K₂NaP (#194) | SevenNet-0 (machine-learned potential) | elastic constant C44: 10.45 GPa | Poisson's ratio (Hill average): 0.309 | longitudinal speed of sound in a polycrystal: 4.110 km/s | transverse speed of sound in a polycrystal: 2.160 km/s | elastic Debye temperature: 228.3 K
In₆AlAs₆Bi (#160) | SevenNet-l3i5 (machine-learned potential) | elastic constant C44: 17.11 GPa | Poisson's ratio (Hill average): 0.324 | longitudinal speed of sound in a polycrystal: 3.652 km/s | transverse speed of sound in a polycrystal: 1.863 km/s | elastic Debye temperature: 199.5 K
W2MoPt (R-3m) | EAM (force field) | elastic constant C44: 22.19 GPa | Poisson's ratio (Hill average): 0.397 | longitudinal speed of sound in a polycrystal: 3.429 km/s | transverse speed of sound in a polycrystal: 1.420 km/s | elastic Debye temperature: 186.9 K
NaMgBiI6 (P312) | SevenNet-l3i5+D3(BJ) (machine-learned potential) | elastic constant C44: 6.94 GPa | Poisson's ratio (Hill average): 0.338 | longitudinal speed of sound in a polycrystal: 2.456 km/s | transverse speed of sound in a polycrystal: 1.214 km/s | elastic Debye temperature: 120.7 K
LaNbP₂ (#166), fixed LaHfP₂ cell | PET-MAD-S 1.6 (machine-learned potential) | elastic constant C44: 74.84 GPa | Poisson's ratio (Hill average): 0.220 | longitudinal speed of sound in a polycrystal: 5.338 km/s | transverse speed of sound in a polycrystal: 3.197 km/s | elastic Debye temperature: 375.9 K
MoZn₄Cd₂ (#139) | HSE06 | elastic constant C44: 61.16 GPa | Poisson's ratio (Hill average): 0.271 | longitudinal speed of sound in a polycrystal: 4.515 km/s | transverse speed of sound in a polycrystal: 2.529 km/s | elastic Debye temperature: 319.0 K
Co₃GaVSe₈ (#160) | PET-OMat-S (machine-learned potential) | elastic constant C44: 24.95 GPa | Poisson's ratio (Hill average): 0.264 | longitudinal speed of sound in a polycrystal: 4.193 km/s | transverse speed of sound in a polycrystal: 2.373 km/s | elastic Debye temperature: 291.6 K
La2Au6Al (P-3m1) | MACE-MPA-0 (machine-learned potential) | elastic constant C44: 20.17 GPa | Poisson's ratio (Hill average): 0.414 | longitudinal speed of sound in a polycrystal: 2.857 km/s | transverse speed of sound in a polycrystal: 1.095 km/s | elastic Debye temperature: 131.5 K
CaTiSeO₆ (#149) | SevenNet-l3i5 (machine-learned potential) | elastic constant C44: 35.71 GPa | Poisson's ratio (Hill average): 0.307 | longitudinal speed of sound in a polycrystal: 6.472 km/s | transverse speed of sound in a polycrystal: 3.418 km/s | elastic Debye temperature: 490.9 K
CrNi₂Al₃ (#123) | PET-OMat-S (machine-learned potential) (remark: not the ground state) | elastic constant C44: 118.5 GPa | highest zone-centre vibration of the computed cell: 356.7 cm⁻¹ | Poisson's ratio (Hill average): 0.286 | longitudinal speed of sound in a polycrystal: 6.632 km/s | transverse speed of sound in a polycrystal: 3.630 km/s | elastic Debye temperature: 517.8 K
Cu5Ge (R32) | MACE-MPA-0 (machine-learned potential) | elastic constant C44: 37.70 GPa | Poisson's ratio (Hill average): 0.360 | longitudinal speed of sound in a polycrystal: 4.536 km/s | transverse speed of sound in a polycrystal: 2.119 km/s | elastic Debye temperature: 305.8 K
BaMnSb (#129) | SevenNet-0 (machine-learned potential) (remark: not the ground state) | elastic constant C44: 13.16 GPa | Poisson's ratio (Hill average): 0.307 | longitudinal speed of sound in a polycrystal: 3.053 km/s | transverse speed of sound in a polycrystal: 1.611 km/s | elastic Debye temperature: 171.5 K
HfPd₅Al₄ (#123) | PET-OMat-S (machine-learned potential) | elastic constant C44: 74.58 GPa | Poisson's ratio (Hill average): 0.368 | longitudinal speed of sound in a polycrystal: 4.766 km/s | transverse speed of sound in a polycrystal: 2.181 km/s | elastic Debye temperature: 295.2 K
Cs2InCl5 (P4/mmm) | PET-OMat-S (machine-learned potential) | elastic constant C44: 3.38 GPa | Poisson's ratio (Hill average): 0.287 | longitudinal speed of sound in a polycrystal: 2.306 km/s | transverse speed of sound in a polycrystal: 1.260 km/s | elastic Debye temperature: 124.2 K
Na3GaI4 (I4/mmm) | PET-OMat-S (machine-learned potential) | elastic constant C44: 6.18 GPa | Poisson's ratio (Hill average): 0.274 | longitudinal speed of sound in a polycrystal: 2.666 km/s | transverse speed of sound in a polycrystal: 1.486 km/s | elastic Debye temperature: 149.9 K
Ni₄Ag₅Cu (#123) | MACE-MPA-0 (machine-learned potential) | elastic constant C44: 70.44 GPa | Poisson's ratio (Hill average): 0.325 | longitudinal speed of sound in a polycrystal: 4.301 km/s | transverse speed of sound in a polycrystal: 2.191 km/s | elastic Debye temperature: 299.4 K